tetragonal Ba-Ni-Rh-Sn compound Ba2NiRh3Sn4 (P-4m2) was studied in DFT-r2SCAN, where its DOS at the Fermi level (SOC included) equals 0.74 per eV per atom.

rhombohedral Li3Pu3VS8 (lithium plutonium vanadium sulfide) (R-3m) was studied in DFT-r2SCAN, where its DOS at the Fermi level (SOC included) equals 0.61 per eV per atom.

Within r2SCAN+rVV10, orthorhombic KZr2Te6 (potassium zirconium telluride) (Amm2) is found to have a DOS at the Fermi level (SOC included) of 0.14 per eV per atom.

Within r2SCAN+rVV10, orthorhombic La2YMgTe5 (lanthanum yttrium magnesium telluride) (Cmc2_1) is found to have a DOS at the Fermi level (SOC included) of 0.32 per eV per atom.

ScPd6Au2 (P42/mnm) was studied in DFT-r2SCAN, where its DOS at the Fermi level (SOC included) equals 0.47 per eV per atom.

Within DFT-r2SCAN, tetragonal La-Mg-Sn compound LaMg4Sn2 (P4_2/mnm) is found to have a DOS at the Fermi level (SOC included) of 0.31 per eV per atom.

orthorhombic BaAg2BiF8 (barium silver bismuth fluoride) (Pmn2_1) was studied in DFT-r2SCAN, where its DOS at the Fermi level (SOC included) equals 0.59 per eV per atom.

Li5IrO6 (C2/m) was studied in DFT-r2SCAN, where its DOS at the Fermi level (SOC included) equals 0.33 per eV per atom and its cohesion energy calculated with SO coupling equals 4.29 eV atom⁻¹.